A neutral Au vacancy (site 2 of 2) in Pd12Au3Bi [P4/mmm] (32-atom supercell, referenced to the pure elements) was studied in PET-OMAD-S (machine-learned potential), where its E_f equals 1.72 eV.
Within r2SCAN+rVV10, ScOCl [Pmmn] is found to have a calculated Eg of 4.78 eV.
Within hybrid DFT (HSE06), Cl incorporated on the Se sublattice (next to 1 Ca and 5 La) in CaLa4Se5 [I4/m] (substituted fraction x = 1/15) is found to have a ΔE_sub of 1.12 eV.
Within DFT (r2SCAN), a neutral Ga vacancy in HfGaS [P4/nmm] (24-atom supercell, referenced to the pure elements) is found to have an E_f of 1.46 eV.
Within HSE06+D3, a sheet of Zr3S3Se2Te [Cm] (1 layer) is found to have a calculated Eg of 0.66 eV.
KNaZnCdBiSb [Cm] was studied in PET-OMat-S (machine-learned potential), where its cell volume per atom equals 31.1 Å³/atom.
Within N12-SX, the (010) surface of InAl3P2As2 [Cm] (4.0 Å film) is found to have a calculated Eg (direct) of 2.901 eV.
The (100) surface of SrMgTiPt2 [I-4m2] (4.3 Å film) was studied in hybrid DFT (HSE06) (remark: doubtful: it includes the strain energy of another functional's geometry), where its specific surface energy equals 1.13 J/m2.